Q: What does DFT (r2SCAN) give for L10 PdZn [P4/mmm, No. 123] (uniaxial strain ε = +2% along [100])?
A: The lowest zone-centre optic mode frequency (negative when imaginary) is 175.4 cm^-1.